{"formula": "lithium aluminum titanium oxide (Li8Al8TiO18)", "sg": "C2/m", "xc": "r²SCAN", "bulk modulus [GPa]": 144}
{"formula": "β-strontium orthosilicate", "sg": "P2_1/c", "measured": "formation enthalpy -2329 kJ/mol (monoclinic)", "xc": "r²SCAN", "energy of formation [eV/atom]": -3.30}
{"formula": "MgAl2GeSb4", "sg": "I-42m", "case": "(110) surface", "xc": "r2SCAN+rVV10", "surface energy [J/m2]": 0.70}
{"formula": "Al7RuWSi15O42(O2)3", "sg": "P1", "xc": "r2SCAN+rVV10", "density [g/cm³]": 3.20, "cohesive energy [eV/atom]": 6.25}
{"formula": "Mn2FeGa2Al", "sg": "Cmmm", "case": "(010) surface", "xc": "r²SCAN", "adsorption energy of H by r2SCAN [eV]": 0.01}
{"formula": "intermetallic Ta3Au", "sg": "R-3m", "xc": "r²SCAN", "density [g/cm³]": 17.40, "energy above competing phases [meV/atom]": 150, "cohesive energy [eV/atom]": 6.79, "states at Fermi level [per eV per atom]": 0.74}
{"formula": "calcium titanium germanide (CaTiGe)", "sg": "P4/nmm", "xc": "r²SCAN", "volume [Å³/atom]": 22.3}
{"formula": "K2VO(P2O7)", "sg": "P4bm", "xc": "r2SCAN+U", "energy of a vacancy of O in a face [eV]": 3.53}
{"formula": "LiCu5Mg3Zn4Al4Se16(100) slab", "sg": "P1", "xc": "r²SCAN", "surface energy [J/m2]": 0.46}
{"formula": "Cs2Li3WAs3Se", "sg": "Pc", "xc": "HSE", "calculated least direct gap [eV]": 1.69, "calculated band gap with spin-orbit coupling [eV]": 1.15}
{"formula": "intermetallic Ca4Pt", "sg": "P4/nbm", "xc": "r²SCAN", "density [g/cm³]": 3.51, "energy above competing phases [meV/atom]": 61, "cohesive energy [eV/atom]": 3.26, "states at Fermi level [per eV per atom]": 0.45}
{"formula": "iron arsenide (Fe3As2)", "sg": "C2/m", "xc": "r²SCAN", "energy of formation [eV/atom]": -0.03}
{"formula": "cesium thorium nickel silicide (CsTh2Ni6Si6)", "sg": "I4/mmm", "case": "helium interstitial", "xc": "r²SCAN", "change of the cell's net moment with one He atom added [μB]": 0.00}
{"formula": "hafnium niobium oxide (Hf3NbO)", "sg": "Pm-3m", "case": "(100) surface", "xc": "r²SCAN", "adsorption energy of H by r2SCAN [eV]": -0.84}
{"formula": "HfWSe4Cl2(001) slab", "sg": "C2", "xc": "r2SCAN+rVV10", "ionization energy [eV]": 5.42}
{"formula": "Tl6Ti2O7", "sg": "R-3", "xc": "r2SCAN+rVV10", "binding energy of a hydrogen-like acceptor [meV]": 82.4, "orbital radius of a hydrogen-like acceptor [Å]": 4.2, "binding energy of a hydrogen-like donor [meV]": 29.7, "orbital radius of a hydrogen-like donor [Å]": 11.1, "static permittivity that screens a point charge": 21.8}